{"formula": "tetragonal PdTl₂F₅", "sg": "P4/mmm", "case": "neutral vacant F site (1-fold site), 32-atom cell", "xc": "r²SCAN", "average nearest-neighbor outward relaxation at the defect site [angstrom]": -0.188, "largest atomic shift in the host crystal [angstrom]": 0.339}
{"formula": "RhCu5", "sg": "Cmmm", "case": "neutral Rh vacancy, 36-atom cell", "xc": "r²SCAN", "average nearest-neighbor outward relaxation at the defect site [angstrom]": -0.050, "largest atomic shift in the host crystal [angstrom]": 0.088}
{"formula": "tetragonal Mg₅CuNi₂O₈", "sg": "P4/mmm", "case": "neutral vacant Ni site (site 1 of 2), 32-atom cell", "xc": "r²SCAN", "average nearest-neighbor outward relaxation at the defect site [angstrom]": 0.196, "largest atomic shift in the host crystal [angstrom]": 0.211}
{"formula": "monoclinic Li₂HgHF₆", "sg": "C2/m", "case": "neutral vacant Li site, 30-atom cell", "xc": "r²SCAN", "average nearest-neighbor outward relaxation at the defect site [angstrom]": 0.100, "largest atomic shift in the host crystal [angstrom]": 0.133}
{"formula": "rhombohedral Ge₂Bi₂S₂Te₃", "sg": "R3m", "case": "neutral vacant Te site (next to 3 Ge), 36-atom cell", "xc": "r²SCAN+rVV10", "average nearest-neighbor outward relaxation at the defect site [angstrom]": 0.071, "largest atomic shift in the host crystal [angstrom]": 0.509}
{"formula": "monoclinic Sn₂Pt₂S₅Se₃", "sg": "Pm", "case": "neutral vacant S site (site 5 of 5), 24-atom cell", "xc": "r²SCAN+D3(BJ)", "average nearest-neighbor outward relaxation at the defect site [angstrom]": 0.100, "largest atomic shift in the host crystal [angstrom]": 0.230}
{"formula": "orthorhombic CaCuSn", "sg": "Pnma", "case": "neutral Sn-on-Ca antisite defect, 24-atom cell", "xc": "r²SCAN", "average nearest-neighbor outward relaxation at the defect site [angstrom]": -0.005, "largest atomic shift in the host crystal [angstrom]": 0.075}
{"formula": "tetragonal MgNiIn₅", "sg": "P4/mmm", "case": "neutral vacant In site (11-fold site), 28-atom cell", "xc": "r²SCAN", "average nearest-neighbor outward relaxation at the defect site [angstrom]": -0.167, "largest atomic shift in the host crystal [angstrom]": 1.456}
{"formula": "tetragonal CrFe₂Ni₅", "sg": "I4/mmm", "case": "neutral Fe-on-Ni antisite defect (next to 4 Fe and 8 Ni), 32-atom cell", "xc": "GGA-PBEsol", "remark": "doubtful", "average nearest-neighbor outward relaxation at the defect site [angstrom]": 0.005, "largest atomic shift in the host crystal [angstrom]": 0.007}
{"formula": "orthorhombic Mg₅In₆Al", "sg": "Immm", "case": "neutral vacant In site (next to 1 Al, 4 In and 7 Mg), 36-atom cell", "xc": "r²SCAN", "average nearest-neighbor outward relaxation at the defect site [angstrom]": -0.065, "largest atomic shift in the host crystal [angstrom]": 0.150}
{"formula": "Sb3AsTe3", "sg": "C2/m", "case": "neutral Te vacancy (site 2 of 3), 42-atom cell", "xc": "rVV10", "average nearest-neighbor outward relaxation at the defect site [angstrom]": -0.197, "largest atomic shift in the host crystal [angstrom]": 0.256}
{"formula": "orthorhombic ordered In₀.₅Al₀.₅S", "sg": "Pnma", "case": "neutral vacant S site (3-fold site), 32-atom cell", "xc": "r²SCAN+rVV10", "average nearest-neighbor outward relaxation at the defect site [angstrom]": -0.203, "largest atomic shift in the host crystal [angstrom]": 0.269}